Simulation summary

At the harmonic transition-state theory on RPBE//rev-vdW-DF2 level, the step in which adsorbed CH2CCCH2CHC and adsorbed O react to give adsorbed CH2CCCHCHC and adsorbed OH on Ir(211) shows a 200 °C forward rate constant per site at unit coverages, log10(k/s⁻¹) of -3.5, a 300 °C forward rate constant per site at unit coverages, log10(k/s⁻¹) of -0.7, a 400 °C forward rate constant per site at unit coverages, log10(k/s⁻¹) of 1.3 and a log10 of the reverse rate constant in s⁻¹ at 300 °C, per site at unit coverages of 0.7.
According to ωB97X-D3(BJ), gaseous WFCl⁺ (quartet, cation of: chlorofluorotungsten) has a harm. freq. (mode 1/3, ascending) of 102 cm⁻¹, a harm. freq. (mode 2/3, ascending) of 493 cm⁻¹ and a harm. freq. (mode 3/3, ascending) of 774 cm⁻¹.
According to rev-vdW-DF2, N on S's site in free-standing monolayer 2H-MoS2 (remark: not checked against measurements) has a neutral-defect formation energy versus N2(g) and α-S of 1.83 eV.
According to PBEsol on HSE06 geometries, a N antisite on the Ga site (N_Ga) in wurtzite gallium nitride (P6_3mc, hexagonal) (charge +1, spin 1/2, about C3v symmetry, nucleus: Ga with 4 N at 1.93 to 1.94 Å, 4.9 Å from the atom with the most spin) has a ⁶⁹Ga quadrupolar coupling constant CQ of 5.08 MHz and a N↑ − N↓ in the atom's Voronoi cell of 0.002 electrons.